Calculated properties

Q: What does PBE give for SnSi5 [P3m1] (under biaxial strain of -1% in the (0001) plane)?
A: The volume is 22.4 Å³ per atom.

Task: estimate the GFN1-xTB (tight binding) result for TiMoS4 [P-6m2] (-0.75% uniaxial strain parallel to [1-100]) (remark: doubtful: it relaxed to a cell whose proportions differ from the given one's by over 8%).
Answer: calculated smallest direct gap 0.466 eV